DFT results

According to PBE, Li3PS4 (space group #121) has an E_f of -0.94 eV per atom.
At the MACE-MPA-0 (machine-learned potential) level, the bismuth indium gallium oxide Bi2InGaO6 (space group #146) shows an E_f of -1.51 eV per atom.
According to LDA, Al4C2Ge (space group R3m) has an E_f of 0.14 eV per atom.
According to PBE+D3(BJ), the molybdenum niobium sulfide Mo3NbS8 (space group #25) has an E_f of -1.04 eV per atom.
According to SCAN, V6CN5 (space group P2/m) (remark: doubtful: it includes the strain energy of another functional's geometry) has an E_f of -1.05 eV per atom.
According to PET-OMat-S (machine-learned potential), intermetallic PdFePt3Ni3 (space group #115) has an E_f of -0.13 eV per atom.
According to LDA, Al2PSb (space group Cm) has an E_f of -0.05 eV per atom.
At the PET-OMat-S (machine-learned potential) level, ScBN2 (space group #59) (remark: doubtful: it includes the strain energy of another functional's geometry) shows an E_f of -0.87 eV per atom.
At the PBE level, BaSrRuPbO6 (space group #82) shows an E_f of -1.73 eV per atom.
At the PET-OMat-S (machine-learned potential) level, intermetallic YFe4Al8 (space group #139) shows an E_f of -0.43 eV per atom.
According to PBE, the nickel gold indium antimonide Ni2AuInSb (space group #156) (remark: doubtful: it includes the strain energy of another functional's geometry) has an E_f of -0.13 eV per atom.
At the r²SCAN level, BiSb3Se2Te4 (space group Imm2) (remark: doubtful: it includes the strain energy of another functional's geometry) shows an E_f of 0.02 eV per atom.